{"formula": "amorphous InGaZnO₄ quenched at 270 K/ps", "case": "O atom (bonded to 1 In, 1 Ga and 2 Zn at 1.94 to 2.25 Å), defect-free, quenched sample 2", "xc": "r2SCAN with semicore states", "remark": "such values missed their lab check; a learned potential made the glass", "¹⁷O quadrupole coupling constant (C_Q) [MHz]": 3.11}